Simulation summary

According to r²SCAN, a metal with a share of the trapped electrons at an O vacancy (charge 0) in amorphous In-Zn mixed oxide with a molar In-to-Zn ratio of 1:3 (remark: such values missed their lab check; a learned potential made the glass; some sites may ionize in a larger cell; some sites aren't minima in HSE06; some sites include a lasting rearrangement of the glass) has an average magnitude of C_Q(⁶⁷Zn) over 8 such Zn sites of 17.7 MHz, a smallest magnitude of C_Q = e²qQ/h for ⁶⁷Zn among 8 sites where the species is Zn of 10.6 MHz, a highest absolute value of C_Q(⁶⁷Zn) across 8 Zn-occupied sites of 38.4 MHz and a standard deviation (1σ) of the magnitude of the ⁶⁷Zn quadrupolar coupling constant C_Q over 8 Zn sites of 9.0 MHz.

At the LAK on r2SCAN geometries level, a metal with a share of the trapped electrons at an O vacancy (charge 0) in melt-quenched amorphous InGaZnO$_{4}$ (quench rate 270 K/ps) (remark: such values missed their lab check; a learned potential made the glass; some sites aren't minima in HSE06; some sites include a lasting rearrangement of the glass) shows an average magnitude of C_Q(⁶⁷Zn) over 11 such Zn sites of 25.9 MHz, a smallest magnitude of C_Q = e²qQ/h for ⁶⁷Zn among 11 sites where the species is Zn of 9.3 MHz, a highest absolute value of C_Q(⁶⁷Zn) across 11 Zn-occupied sites of 47.5 MHz and a standard deviation (1σ) of the magnitude of the ⁶⁷Zn quadrupolar coupling constant C_Q over 11 Zn sites of 12.8 MHz.

At the HSE06 on r2SCAN geometries level, a metal with a share of the trapped electrons at interstitial H (charge -1; with two electrons trapped on metals) in amorphous In-Ga-Zn oxide (In:Ga:Zn = 1:3:6) (remark: such values missed their lab check; a learned potential made the glass; some sites may ionize in a larger cell; some sites include a lasting rearrangement of the glass; most sites are probably less stable than at charge +1) shows an average magnitude of C_Q(⁶⁷Zn) over 10 such Zn sites of 22.0 MHz, a smallest magnitude of C_Q = e²qQ/h for ⁶⁷Zn among 10 sites where the species is Zn of 12.8 MHz, a highest absolute value of C_Q(⁶⁷Zn) across 10 Zn-occupied sites of 42.4 MHz and a standard deviation (1σ) of the magnitude of the ⁶⁷Zn quadrupolar coupling constant C_Q over 10 Zn sites of 9.1 MHz.

According to r²SCAN, a metal with a share of the trapped electrons at an O vacancy (charge 0) in amorphous indium gallium zinc oxide with an atomic ratio of In:Ga:Zn = 1:1:4 (remark: such values missed their lab check; a learned potential made the glass) has an average magnitude of C_Q(⁶⁷Zn) over 13 such Zn sites of 21.5 MHz, a smallest magnitude of C_Q = e²qQ/h for ⁶⁷Zn among 13 sites where the species is Zn of 5.5 MHz, a highest absolute value of C_Q(⁶⁷Zn) across 13 Zn-occupied sites of 39.0 MHz and a standard deviation (1σ) of the magnitude of the ⁶⁷Zn quadrupolar coupling constant C_Q over 13 Zn sites of 10.7 MHz.

At the r²SCAN level, the nearest metal to an H on metal at an O vacancy holding one H (charge -1; with two electrons trapped on metals) in amorphous indium gallium zinc oxide with an atomic ratio of In:Ga:Zn = 1:1:2 (remark: such values missed their lab check; a learned potential made the glass; most sites may ionize in a larger cell; most sites include a lasting rearrangement of the glass; most sites are probably less stable than at charge +1) shows an average magnitude of C_Q(⁶⁷Zn) over 7 such Zn sites of 22.7 MHz, a smallest magnitude of C_Q = e²qQ/h for ⁶⁷Zn among 7 sites where the species is Zn of 15.5 MHz, a highest absolute value of C_Q(⁶⁷Zn) across 7 Zn-occupied sites of 37.3 MHz and a standard deviation (1σ) of the magnitude of the ⁶⁷Zn quadrupolar coupling constant C_Q over 7 Zn sites of 7.4 MHz.

According to HSE06 on r2SCAN geometries, the nearest metal to an H on metal at an O vacancy holding one H (charge -1; with two electrons trapped on metals) in amorphous indium gallium zinc oxide with an atomic ratio of In:Ga:Zn = 3:1:1 (remark: such values missed their lab check; a learned potential made the glass; most sites may ionize in a larger cell; most sites are probably less stable than at charge +1) has an average magnitude of C_Q(⁶⁷Zn) over 5 such Zn sites of 19.7 MHz, a smallest magnitude of C_Q = e²qQ/h for ⁶⁷Zn among 5 sites where the species is Zn of 16.1 MHz, a highest absolute value of C_Q(⁶⁷Zn) across 5 Zn-occupied sites of 25.3 MHz and a standard deviation (1σ) of the magnitude of the ⁶⁷Zn quadrupolar coupling constant C_Q over 5 Zn sites of 3.6 MHz.

According to LAK on r2SCAN geometries, the nearest metal to an H on metal at interstitial H (charge -1) in amorphous Ga-Zn mixed oxide with a molar Ga-to-Zn ratio of 1:1 (remark: such values missed their lab check; a learned potential made the glass; some sites include a lasting rearrangement of the glass; most sites probably have a lower form) has an average magnitude of C_Q(⁶⁷Zn) over 6 such Zn sites of 26.5 MHz, a smallest magnitude of C_Q = e²qQ/h for ⁶⁷Zn among 6 sites where the species is Zn of 19.3 MHz, a highest absolute value of C_Q(⁶⁷Zn) across 6 Zn-occupied sites of 34.2 MHz and a standard deviation (1σ) of the magnitude of the ⁶⁷Zn quadrupolar coupling constant C_Q over 6 Zn sites of 5.1 MHz.

At the LAK on r2SCAN geometries level, the nearest metal to an H on metal at interstitial H (charge -1) in amorphous In-Ga-Zn oxide (In:Ga:Zn = 2:2:1) (remark: such values missed their lab check; a learned potential made the glass; some sites include a lasting rearrangement of the glass; most sites probably have a lower form) shows an average magnitude of C_Q(⁶⁷Zn) over 7 such Zn sites of 22.3 MHz, a smallest magnitude of C_Q = e²qQ/h for ⁶⁷Zn among 7 sites where the species is Zn of 10.7 MHz, a highest absolute value of C_Q(⁶⁷Zn) across 7 Zn-occupied sites of 54.8 MHz, a standard deviation (1σ) of the magnitude of the ⁶⁷Zn quadrupolar coupling constant C_Q over 7 Zn sites of 15.3 MHz, an average absolute value of e²qQ/h (C_Q) for ⁷¹Ga at 10 such sites occupied by gallium of 18.3 MHz and a magnitude of the weakest ⁷¹Ga NMR quadrupolar coupling C_Q among 10 such Ga sites of 10.8 MHz.

According to HSE06 on r2SCAN geometries, the metal atom (of those within 4 Å) whose 1s level changes most at an O vacancy (charge +2) in amorphous indium gallium zinc oxide with an atomic ratio of In:Ga:Zn = 1:3:2 (remark: such values missed their lab check; a learned potential made the glass; most sites include a lasting rearrangement of the glass) has an average magnitude of C_Q(⁶⁷Zn) over 9 such Zn sites of 35.0 MHz, a smallest magnitude of C_Q = e²qQ/h for ⁶⁷Zn among 9 sites where the species is Zn of 8.9 MHz, a highest absolute value of C_Q(⁶⁷Zn) across 9 Zn-occupied sites of 53.9 MHz, a standard deviation (1σ) of the magnitude of the ⁶⁷Zn quadrupolar coupling constant C_Q over 9 Zn sites of 16.9 MHz, a size of the quadrupole coupling C_Q of ⁶⁷Zn (mean over the 3 sites where it's bonded to 3 O) of 52.2 MHz and a size of the quadrupole coupling C_Q of ⁶⁷Zn (mean over the 4 sites where it's bonded to 4 O) of 21.3 MHz.

At the r²SCAN level, the nearest metal to an H on metal at interstitial H (charge -1) in amorphous In-Ga-Zn oxide (In:Ga:Zn = 4:2:3) (remark: such values missed their lab check; a learned potential made the glass; some sites include a lasting rearrangement of the glass; most sites probably have a lower form) shows an average magnitude of C_Q(⁶⁷Zn) over 7 such Zn sites of 21.1 MHz, a smallest magnitude of C_Q = e²qQ/h for ⁶⁷Zn among 7 sites where the species is Zn of 9.2 MHz, a highest absolute value of C_Q(⁶⁷Zn) across 7 Zn-occupied sites of 33.2 MHz, a standard deviation (1σ) of the magnitude of the ⁶⁷Zn quadrupolar coupling constant C_Q over 7 Zn sites of 7.3 MHz, a size of the quadrupole coupling C_Q of ⁶⁷Zn (mean over the 4 sites where it's bonded to 3 O and 1 H) of 24.6 MHz and a size of the quadrupole coupling C_Q of ⁶⁷Zn (mean over the 3 sites where it's bonded to 4 O and 1 H) of 16.5 MHz.